Ti3Mo2Al (P4/mmm) by GGA-PBEsol -> bulk resistivity at room temperature 28.7 μΩ-cm
NiSi₂ (Fm3̄m, cubic), +3.6% biaxial strain in the (111) plane by r²SCAN -> bulk resistivity at room temperature 12.4 μΩ-cm [experiment: unstrained NiSi2 (Fm-3m): resistivity 50 μΩ cm]
ZrCuSn (P6̄m2, hexagonal) by GGA-PBEsol (remark: doubtful) -> bulk resistivity at room temperature 104.3 μΩ-cm
AgNi4Zn5 (P4/mmm) by r²SCAN -> bulk resistivity at room temperature 5.3 μΩ-cm
ordered W₀.₅Mo₀.₅ (R3, rhombohedral) by GGA-PBEsol -> bulk resistivity at room temperature 17.9 μΩ-cm
BaZn₃Al₄ (P4/mmm, tetragonal) by GGA-PBEsol -> bulk resistivity at room temperature 12.6 μΩ-cm
Ta₃B₂S (P6₃/mmc, hexagonal) by GGA-PBEsol -> bulk resistivity at room temperature 23.0 μΩ-cm
TiTaSi₂ (Pmc2₁, orthorhombic) by r²SCAN -> bulk resistivity at room temperature 32.7 μΩ-cm
ordered Ta₂Ga₀.₅In₀.₅C (P6̄m2, hexagonal) by r²SCAN -> bulk resistivity at room temperature 23.2 μΩ-cm
BaNiSn₃ (I4mm, tetragonal) by r²SCAN -> bulk resistivity at room temperature 20.9 μΩ-cm
RbAg5 (P6/mmm) by r²SCAN -> bulk resistivity at room temperature 9.5 μΩ-cm
half-Heusler MgPtSb (F4̄3m, cubic) by r²SCAN -> bulk resistivity at room temperature 11.7 μΩ-cm